First-principles data

formula, symmetry, theory, result
ScBrI2, C2/m, HSE06+D3, shortest distance from Sc to its first shell of neighbours 2.655 Å; longest distance from Sc to its first shell of neighbours 2.883 Å
CoNi₂Al₃, P4/mmm, r2SCAN meta-GGA, elastic constant C33 230.9 GPa; elastic constant C44 142.8 GPa; Poisson's ratio (Hill average) 0.274; longitudinal speed of sound in a polycrystal 7.132 km/s; transverse speed of sound in a polycrystal 3.977 km/s; elastic Debye temperature 582.9 K